Calculated properties

| formula | symmetry | system | theory | remark | result | experiment |
|---|---|---|---|---|---|---|
| a free-standing (001) film of 6 cation layers cut from polar orthorhombic (Pca21) HfO2 | - | polar axis c, with 1 × (NH2⁻ added on the positive face and H⁺ added on the negative face) per 26 Å² cell | one-shot HSE06 on r2SCAN+rVV10 orbitals and geometries | not checked against measurements; sensitive to the arrangement of H; the k-mesh can miss a band edge | electron affinity (EA) based on the bulk conduction band edge, on the face with positive polarisation charge 0.06 eV; EA (bulk band edge, negative polar face) 1.35 eV | - |
| Mo(CO)6 on an unpassivated Ge(100) wafer surface, p(2×2) with buckled dimers | - | associative (non-dissociative) adsorption at 0.78 nm⁻² | RPA@PBEsol//r2SCAN+rVV10 | not checked against measurements; at best metastable, as a reacted form is lower in r2SCAN+rVV10 | adsorption energy E_ads (negative = exothermic) -0.42 eV | - |
| molybdenum (110) surface (bcc) with one chemisorbed or physisorbed aluminum atom per cell | - | surface cell area 112 Å² | r²SCAN | not checked against measurements | k∥-conserving fraction of electron reflection 0.72; probability of electron reflection into another band 0.23 | - |
| a-InGaZnO4 cooled at a rate of 3 × 10¹² K/s | - | O atom (bonded to 1 In, 1 Ga and 1 Zn at 1.79 to 2.10 Å), defect-free, melt-quenched sample 3 | r2SCAN with semicore states | such values missed their lab check; a learned potential made the glass | oxygen-17 quadrupolar coupling C_Q 4.70 MHz | - |
| B20 AlPt | No. 198 | - | r²SCAN | - | unit-cell edge length a 4.880 Å | a = 4.866 Å (FeSi type) |
| interstitial F at the Σ3 (112)[1-10] STGB in CsCl-structured RuAl | - | GB solute coverage = 2.29 atoms nm⁻² | LAK + Landauer transport | the same calculation in r2SCAN missed its lab check on pure metals' clean boundaries; may not be converged | impurity-induced excess boundary resistance (resistance × area) 0.332 fΩ m²; area-specific resistance 1.03 fΩ m²; electron reflection coefficient R (mean) 58.4 %; Landauer conductance divided by cross-sectional area 0.5678 ×10¹⁵ S/m² | - |
| product complex of the gas-phase reaction Hf(CH3O)(MeCp)2(CH3) + Si(OH)(NH2)3 → Hf(OSi(NH2)3)(CH3O)(MeCp)(CH3) + MeCpH | - | singlet; second reactant: a molecular model of a silanol on nitride; surface modeled: silicon nitride; MeCpH: 1-methylcyclopentadiene | ωB97X-D3(BJ) | - | molar entropy at 298 K and 1 bar referenced to the isolated reactants -165.6 J/(mol K); q_Hirshfeld (first reactant fragment) 0.19 e | - |
| the reaction SiH2I2* → SiHI2* + H* on Si-terminated Mo3Si(110) | - | - | rev-vdW-DF2 | it probably has a faster way to split | dTS(Si-H), breaking bond 2.18 Å; magnitude of the imaginary vibrational wavenumber at the saddle point, slab kept rigid 521 cm^-1; transition-state net Bader charge of the adsorbate -0.56 e; ZPE difference between transition state and initial state -0.06 eV | - |
| otherwise clean Si(001)-(2×1) surface | - | reaction Ge2H5* → GeH2* + GeH3* (decomposition of an adsorbed fragment; the group's GeH3 moves to a surface Si atom that is bonded to its site, and its Ge atom bonds to a surface Si atom that is bonded to its site) at neighbouring atoms of two dimers in one row (Si-Ge2H5 and Si-H), surface supercell of 2.36 nm² | RPBE//r2SCAN+rVV10 | r2SCAN+rVV10 missed its lab check on barriers; a state with two lone dangling bonds may have a lower, spin-polarized form | forward reaction barrier, Ea,fwd 0.50 eV; Ea,rev 0.33 eV | - |
| amorphous In-Ga-Zn oxide (In:Ga:Zn = 1:3:6) | - | Zn atom (neighbours O at 1.94, 1.96, 1.97 and 2.13 Å; nearest metal Ga at 2.79 Å; 2.54 Å from the defect) at interstitial H (charge +1; as a hydroxyl; nearest metals Zn at 2.5 Å, Zn at 2.5 Å, Zn at 2.5 Å, In at 2.6 Å and Zn at 3.1 Å) | HSE06 on r2SCAN geometries | such values missed their lab check; a learned potential made the glass | ⁶⁷Zn NMR quadrupolar coupling parameter C_Q 23.4 MHz; ηQ 0.30 | - |
| α-quartz SiO2 | P3221 | interstitial C, charge -1, spin 1/2, about C1 symmetry, nucleus: O with 2 Si at 1.62 to 1.63 Å, 2.76 Å from the atom with the most spin | HSE06 | - | atomic p spin population ρp (PAW sphere) 0.009 electrons | - |
| beta-Si3N4 (0001) (clean surface) | - | O atom (in CH3O; bonded to C, and to Si of the surface) of reacted MeOH (split into CH3O (on Si) and H (on N)), surface coverage 0.67 nm⁻² | r2SCAN ΔSCF on r2SCAN+rVV10 geometries | its lab check passed, but had no case like this; the surface is metastable, as it has a lower form; other products may be lower | O 1s core ionization energy (relative to the vacuum level of the surface with no adsorbate, calibrated using one experimental peak) 537.31 eV | - |
| a Si dangling bond (backed by two N and one O) near the interface of Si4O5N2 on Si(001) | - | 1.9 Å into the amorphous Si4O5N2 from interface 1, total charge 0, reaction: Si-H + HF → Si-F + H2 | HISS + transition-state theory with a kT/h prefactor | one path at one site in one model; not checked against measurements | decadic logarithm of the forward rate constant in 1/s, corrected for zero-point energy, at 125 °C -9.1; decadic logarithm of the forward rate constant in 1/s, corrected for zero-point energy, at 400 °C 0.1; zero-point-corrected log10 of the reverse reaction rate in s⁻¹ at 125 °C -24.3; zero-point-corrected log10 of the reverse reaction rate in s⁻¹ at 400 °C -8.9 | - |
| gas-phase negative ion formation via e⁻ + NbO(OH)2 → Nb(OH)2⁻ + O | - | - | r2SCAN-D4//ωB97X-D3(BJ) | not checked against measurements | thermochemical threshold at 0 K 7.20 eV | - |
| the reaction SiH3OC(CH3)(CHC(CH3)(O))* → SiH2OC(CH3)(CHC(CH3)(O))* + H* on Cu(111) | - | - | harmonic transition-state theory on RPBE//rev-vdW-DF2 | it probably has a faster way to split | log10 of the reverse rate coefficient in s⁻¹ per surface site at 300 °C, for unit coverages of the reacting species 7.7; log10 of the reactive sticking probability at 300 °C -13.0 | - |
| breakdown of CHCO already adsorbed on rhodium (211) into CH* and CO* | - | - | r2SCAN+rVV10//rev-vdW-DF2 | not checked against measurements; the slab's lower magnetic state isn't used | ΔE_rxn (species adsorbed separately) -0.82 eV | - |